Calculated properties

CuRbS [#84] by DFT-HSE06 -> calculated energy gap 0.00 eV
Cr2MnCN2 [#156] by DFT-PBE -> mean atomic volume 8.0 Å3/atom
Co4H [#164], double counting: fixed, kelvin: 600 by PBEsol+DMFT at 600 K with a fixed double counting, paramagnetic -> DMFT bandgap E_g in the PM phase 0.0 eV, correlation-induced mass enhancement calculated with DMFT 2.0, DMFT-calculated electronic heat capacity coefficient per f.u. 63.2 mJ/(mol K²), largest long-time local moment (z component, paramagnetic DMFT) 0.8 μ_B, largest unscreened (instantaneous) local moment along one axis within DMFT 1.62 μ_B
RbFeSe2O8 [#150] by r2SCAN+U -> heat of formation -1.19 eV per atom
NdAlTeO6 [P312] by r2SCAN+rVV10 -> heat of formation -2.62 eV per atom
GaInCdTe4 [#82] by r2SCAN+rVV10 -> mean atomic volume 34.0 Å3/atom
BeSiP2 [#115] by DFT-r2SCAN -> mean atomic volume 16.6 Å3/atom
SnTiSb [#70] by DFT-r2SCAN -> theoretical density 7.28 g cm⁻³, energy above the convex hull of competing phases 88 meV atom⁻¹, E_coh per atom 3.79 eV per atom, DOS at the Fermi level 0.53 per eV per atom
Ag2Ba7Sr2Se8 [R-3m] by DFT-PBE -> theoretical density 4.96 g cm⁻³, energy above the convex hull of competing phases 25 meV atom⁻¹, E_coh per atom 4.01 eV per atom, DOS at the Fermi level 0.17 per eV per atom
FeLi3N2 [#72] by DFT-HSE06 -> maximum atomic magnetic moment μ_max 3.38 μ_B, net magnetization 0.00 T
Co9Fe7 [#221] by DFT-r2SCAN -> calculated energy gap 0.00 eV
KHBPO5 [#9] by DFT-r2SCAN -> theoretical density 2.53 g cm⁻³, energy above the convex hull of competing phases 12 meV atom⁻¹, E_coh per atom 5.26 eV per atom
ordered Ba2Cd0.5Zn0.5P2 [#8] by DD-RSH-CAM with spin-orbit coupling -> calculated energy gap 1.26 eV
Cd3Pd4Ca [#139] by DFT-r2SCAN -> net magnetic moment μ 0.00 μ_B/atom
HfTlKO3 [#11] by DFT-HSE06 -> mean atomic volume 22.2 Å3/atom
BeNiYbSi2 [#119] by DFT-r2SCAN -> theoretical density 6.88 g cm⁻³, E_coh per atom 4.58 eV per atom, DOS at the Fermi level 0.798 per eV per atom
Au4Tl2Se3 [#59] by r2SCAN+rVV10 -> net magnetic moment μ 0.00 μ_B/atom
BiCuCa [#186] by r2SCAN+rVV10 -> net magnetic moment μ 0.00 μ_B/atom
Mn4La2Ba2O11 [#47] by r2SCAN+U -> heat of formation -2.81 eV per atom
AsSeI [#156] by r2SCAN+rVV10 -> min ω_opt(Γ) 72 cm^-1, ω_max(Γ) with LO–TO splitting 242 cm^-1
BiRbF6 [#225] by G0W0 from r2SCAN -> calculated direct–fundamental quasiparticle gap difference (G₀W₀, electron–hole interaction neglected) 0.00 eV
Ca2SrBr6 [#162] by DFT-PBE -> net magnetic moment μ 0.00 μ_B/atom
Ba2RbBr5 [#14] by a fit to the RPA's screening (on r2SCAN's bands) -> screening wavenumber 1.21 Å⁻¹
NaAgZr2F11 [C2/m] by DFT-r2SCAN -> theoretical density 3.77 g cm⁻³, energy above the convex hull of competing phases 27 meV atom⁻¹, E_coh per atom 5.03 eV per atom
Ni3Si2Te4 [#164], without spin polarization by r2SCAN+rVV10 -> theoretical density 6.94 g cm⁻³, E_coh per atom 4.09 eV per atom, DOS at the Fermi level 0.535 per eV per atom
InMgPTe [#24] by HSEsol -> heat of formation -0.58 eV per atom
Cs34Sr7S24 [P1] by DFT-r2SCAN -> calculated energy gap 2.44 eV
CuY2LuS4 [#123] by DFT-r2SCAN -> mean atomic volume 19.9 Å3/atom
SbSBr [Pnma] by optB86b-vdW -> heat of formation -0.49 eV per atom
KP4N7 [#62], gap: HSE06, wavelength: 589, thickness: 500 by r2SCAN with independent particles and HSE06's gap, at long wavelengths -> n(0) (IPA) 1.93, static birefringence Δn (IPA) 0.038
Ir2Na2K4O7 [#12] by DFT-r2SCAN -> mean atomic volume 17.3 Å3/atom
Al3SbSe4 [#12] by DD-r2SCANH with spin-orbit coupling -> E_g^dir − E_g (DD-r2SCANH) 0.59 eV